BSE on r2SCAN gives Si2PF11 (Cm, No. 8) (element: P) a depth of the P K edge's first peak under the conduction band by the Bethe-Salpeter equation of 6.8 eV and a linear dichroism of the P K edge of 1.874 Mb.